With r²SCAN, we obtain for substitutional La on the Ti site (LaTi) in tetragonal BaTiO₃ (remark: the perfect host is probably unstable at 0 K) a nearest-neighbor La-O distance (charge state +1) of 2.23 angstrom and an off-center distance of the La dopant, charge state +1 of 0.26 angstrom. Calculations on substitutional La on the Mg site (LaMg) in ordered Mg₀.₅Zn₀.₅O (Pmc2₁) (an ordered alloy) with HSE06 yield a nearest-neighbor La-O distance (charge state +1) of 2.24 angstrom and an off-center distance of the La dopant, charge state +1 of 0.03 angstrom.